Calculated properties

compound, case, functional, remark, result
gas-phase CH3OH activation by Pt(CH3)2(CO)2 through oxidative addition to yield PtH(CH3O)(CH3)2(CO)2, -, PBE0-D3(BJ)//ωB97X-D3(BJ), the same calculation in ωB97M-V missed its lab check on activation energies, 298 K activation enthalpy for the singlet channel measured from the separated-reactant asymptote 269.7 kJ/mol
abstraction Zn(C2H5)2(g) + CH3(g) → Zn(C2H4)(C2H5)(g) + CH4(g), -, CCSD(T)//ωB97X-D3(BJ), "the same calculation in ωB97M-V missed its lab check on activation energies; its basis overbinds saddles with such heavy atoms, so the barrier is probably too low", enthalpic barrier at 298 K from infinitely separated reactants along the doublet reaction path 44.9 kJ/mol
gas-phase reaction MoH2(O)Cl2 + H2 → MoH3(O)Cl + HCl, -, ωB97M-V//ωB97X-D3(BJ) (ωB97X-V for some structures), this method missed its lab check on activation energies, 298 K activation enthalpy for the singlet channel measured from the separated-reactant asymptote 132.9 kJ/mol
the gas-phase protolysis Ru(NH2)Cl3 + NH3 → Ru(NH2)2Cl2 + HCl, -, r²SCAN-D4//ωB97X-D3(BJ), the same calculation in ωB97M-V missed its lab check on activation energies; the saddle lies below the separated products, 298 K activation enthalpy for the singlet channel measured from the separated-reactant asymptote -3.1 kJ/mol
gas-phase reaction HfCp2Cl2 + Si(NH2)4 → Hf(NH2)CpCl2 + Si(NH2)3(cyclo[CHCHCHCHCH]), second reactant: a molecular model of an amino group; surface modeled: silicon nitride, PBE0-D3(BJ)//ωB97X-D3(BJ), "not checked against measurements; the saddle lies below the separated products; another of the model's groups binds in the highest saddle, which may lie too low", 298 K activation enthalpy for the singlet channel measured from the separated-reactant asymptote 102.7 kJ/mol
gas-phase CH4 activation by Ru(PF3)4 through oxidative addition to yield RuH(CH3)(PF3)4, -, r²SCAN-D4//ωB97X-D3(BJ), the same calculation in ωB97M-V missed its lab check on activation energies, 298 K activation enthalpy for the singlet channel measured from the separated-reactant asymptote 12.2 kJ/mol
gas-phase reaction BCl(CH3)2 + HCl → BCl2CH3 + CH4, -, r²SCAN-D4//ωB97X-D3(BJ), the same calculation in ωB97M-V missed its lab check on activation energies, 298 K activation enthalpy for the singlet channel measured from the separated-reactant asymptote 83.6 kJ/mol
gas-phase reaction TiF4 + CH3CH2OH → Ti(CH3CH2O)F3 + HF, -, r²SCAN-D4//ωB97X-D3(BJ), the same calculation in ωB97M-V missed its lab check on activation energies; the saddle lies below the separated products, 298 K activation enthalpy for the singlet channel measured from the separated-reactant asymptote 3.3 kJ/mol
the gas-phase ligand exchange WBr5 + SiCl4 → WBr4Cl + SiBrCl3, -, r²SCAN-D4//ωB97X-D3(BJ), not checked against measurements; strong spin-orbit coupling is left out, enthalpic barrier at 298 K from infinitely separated reactants along the doublet reaction path 87.4 kJ/mol
formation of Al(C2H4)(C2H5)2 and HBr from Al(C2H5)3 and a free Br atom via gas-phase abstraction, -, PBE0-D3(BJ)//ωB97X-D3(BJ), the same calculation in ωB97M-V missed its lab check on activation energies; the saddle lies below the separated products, enthalpic barrier at 298 K from infinitely separated reactants along the doublet reaction path -31.4 kJ/mol
the gas-phase protolysis GeH2Cl2 + H2 → GeH3Cl + HCl, -, PW6B95-D3(BJ)//ωB97X-D3(BJ), the same calculation in ωB97M-V missed its lab check on activation energies, 298 K activation enthalpy for the singlet channel measured from the separated-reactant asymptote 199.9 kJ/mol
gas-phase reaction of MoO2F2 with HN(CH3)2 giving MoO2(N(CH3)2)F and HF, -, r²SCAN-D4//ωB97X-D3(BJ), the same calculation in ωB97M-V missed its lab check on activation energies; the saddle lies below the separated products, 298 K activation enthalpy for the singlet channel measured from the separated-reactant asymptote 15.0 kJ/mol